orthorhombic NaTaO3 (Pnma, no. 62) by G0W0 from r2SCAN (with r2SCAN's spin-orbit coupling added) => theoretical direct bandgap E_g,dir (G0W0 with SOC) 4.50 eV, theoretical ΔE_g (direct minus fundamental, SOC-corrected G0W0) 0.00 eV
BiB3O6 (R-3, no. 148) by G0W0 from r2SCAN (with r2SCAN's spin-orbit coupling added) => theoretical direct bandgap E_g,dir (G0W0 with SOC) 6.32 eV, theoretical ΔE_g (direct minus fundamental, SOC-corrected G0W0) 0.08 eV
KIO3 (R3c, no. 161) by G0W0 from r2SCAN (with r2SCAN's spin-orbit coupling added) => theoretical direct bandgap E_g,dir (G0W0 with SOC) 5.11 eV, theoretical ΔE_g (direct minus fundamental, SOC-corrected G0W0) 0.00 eV